With r²SCAN shifted to the HSE06 gap, we obtain for Li8RhO6 in R-3, rhombohedral a theoretical absorption onset energy minus bandgap of 0.05 eV, a photon energy hν at the 10 per micron onset of direct absorption of 1.96 eV and an ideal solar conversion efficiency of a 0.5 micron thick PV cell without phonon-assisted absorption of 22.7 %.
With r²SCAN shifted to the HSE06 gap, we obtain for RbCrTeO6 in P312, trigonal a theoretical absorption onset energy minus bandgap of 0.07 eV, a photon energy hν at the 10 per micron onset of direct absorption of 2.80 eV, an optical absorption coefficient for vertical transitions at a wavelength of 589 nm of 0.00 per μm and an ideal solar conversion efficiency of a 0.5 micron thick PV cell without phonon-assisted absorption of 6.0 %.